Simulation summary

one N2 molecule on free-standing monolayer 1H-MoS2 with two S vacancies, one in each face and as close as they can be, in its physisorption well
functional: r2SCAN+rVV10
remark: the molecule can also react with the sheet
N–N separation within the guest molecule: 1.099 angstrom
maximal single-atom displacement in the host sheet: 0.00 angstrom
total spin moment M_s: 0.00 Bohr magnetons